{"compound": "Sn4GeSe6", "space_group": "C2/m", "method": "HSE06 hybrid DFT", "energy of formation [eV per atom]": -0.32}
{"compound": "Ga4AlP4As", "space_group": "I-4m2", "method": "MS0", "energy of formation [eV per atom]": -0.49}
{"compound": "InGa3P2Bi2", "space_group": "P-4m2", "method": "r2SCAN meta-GGA", "energy of formation [eV per atom]": -0.13}
{"compound": "TaNb2W3", "space_group": "P4/mmm", "method": "r2SCAN meta-GGA", "energy of formation [eV per atom]": -0.06}
{"compound": "Mg2TiSnO6", "space_group": "R3", "method": "r2SCAN+D3(BJ)", "energy of formation [eV per atom]": -2.80}
{"compound": "BaSr3H4As4", "space_group": "Imm2", "method": "MS-PBEl", "energy of formation [eV per atom]": -0.68}
{"compound": "BaCuSn", "space_group": "P-6m2", "method": "HSE06 hybrid DFT", "energy of formation [eV per atom]": -0.42}
{"compound": "SrAg2GaAl", "space_group": "Imm2", "method": "r2SCAN+D3(BJ)", "energy of formation [eV per atom]": -0.29}
{"compound": "La2Sc2InN5", "space_group": "R3m", "method": "r2SCAN meta-GGA", "energy of formation [eV per atom]": -1.32}
{"compound": "Li2MgThTe4", "space_group": "P2/m", "method": "PET-OMat-S (machine-learned potential)", "energy of formation [eV per atom]": -1.03}
{"compound": "NbSbO5", "space_group": "P4/n", "method": "r2SCAN+rVV10", "energy of formation [eV per atom]": -2.08}
{"compound": "In2LuAlSe4S2", "space_group": "P1", "method": "DFT-LDA", "remark": "doubtful: it includes the strain energy of another functional's geometry", "energy of formation [eV per atom]": -0.94}
{"compound": "MgCd4S5", "space_group": "I-4", "method": "r2SCAN+D4", "remark": "doubtful: it includes the strain energy of another functional's geometry", "energy of formation [eV per atom]": -1.00}
{"compound": "Y2Co2Te", "space_group": "P-6m2", "method": "DFT (PBEsol)", "energy of formation [eV per atom]": -0.69}
{"compound": "CuNi2Co3", "space_group": "P4/mmm", "method": "MACE-MPA-0 (machine-learned potential)", "energy of formation [eV per atom]": 0.06}
{"compound": "GaAl3P2As2", "space_group": "Pmm2", "method": "DFT (PBEsol)", "energy of formation [eV per atom]": -0.46}
{"compound": "ScPt5Si", "space_group": "P4/mmm", "method": "DFT (PBEsol)", "energy of formation [eV per atom]": -0.97}
{"compound": "Ti4LiCu", "space_group": "Cmmm", "method": "SCAN+rVV10", "remark": "doubtful: it includes the strain energy of another functional's geometry", "energy of formation [eV per atom]": 0.01}
{"compound": "MoWO5", "space_group": "Amm2", "method": "DFT (PBEsol)", "energy of formation [eV per atom]": -2.06}
{"compound": "Fr2MgTe2", "space_group": "Ibam", "method": "PET-MAD-S 1.6 (machine-learned potential)", "energy of formation [eV per atom]": -1.20}
{"compound": "Mg2SiGeSb4", "space_group": "I-4", "method": "DFT (PBEsol)", "energy of formation [eV per atom]": -0.03}
{"compound": "NbTiCN", "space_group": "P2/m", "method": "PET-OMat-S (machine-learned potential)", "energy of formation [eV per atom]": -1.06}
{"compound": "KTlI2", "space_group": "R3m", "method": "PET-OMat-S (machine-learned potential)", "energy of formation [eV per atom]": -1.17}
{"compound": "BiSb3Te6", "space_group": "Cm", "method": "DFT-LDA", "remark": "doubtful: it includes the strain energy of another functional's geometry", "energy of formation [eV per atom]": -0.07}
{"compound": "Al2WMo", "space_group": "Fm-3m", "method": "PET-MAD-S 1.6 (machine-learned potential)", "energy of formation [eV per atom]": 0.23}
{"compound": "PdNi3Si2", "space_group": "P4mm", "method": "r2SCAN meta-GGA", "energy of formation [eV per atom]": -0.53}
{"compound": "MgScZn2", "space_group": "Fm-3m", "method": "r2SCAN-L", "energy of formation [eV per atom]": -0.31}
{"compound": "W2GaSi3", "space_group": "P4mm", "method": "mBEEF", "energy of formation [eV per atom]": -0.16}
{"compound": "LiPt2Au9", "space_group": "P-3m1", "method": "DFT (PBEsol)", "energy of formation [eV per atom]": -0.11}
{"compound": "ScCo2B2", "space_group": "Fddd", "method": "WC", "remark": "doubtful: it includes the strain energy of another functional's geometry", "energy of formation [eV per atom]": -0.52}
{"compound": "SrRhZn", "space_group": "P4/nmm", "method": "PET-MAD-S 1.6 (machine-learned potential)", "energy of formation [eV per atom]": -0.38}
{"compound": "Co2NiSn2", "space_group": "R3m", "method": "optPBE-vdW", "energy of formation [eV per atom]": 0.18}